Computed values

According to r²SCAN ΔSCF on r²SCAN+rVV10 geometries, a surface Mo atom (bonded to 2 O and 10 Mo, and to C of the adsorbate; 1.2 Å below the adsorbate-free surface's top heavy atom) beside intact adsorbed CO on Mo(110)-(2×1) with 0.5 ML of O in threefold hollow sites (adsorbed at an areal density of 0.89/nm²) has a Mo 3d5/2 core-level binding energy (CLBE, Fermi-level reference, aligned to one measured peak) of 228.21 eV, a Mo 3d5/2 binding energy shift relative to the substrate peak of 0.31 eV, an initial-state contribution to the substrate-referenced molybdenum 3d5/2 binding-energy shift of 0.39 eV and a core-hole screening contribution to the Mo 3d5/2 BE shift relative to the substrate signal of -0.08 eV.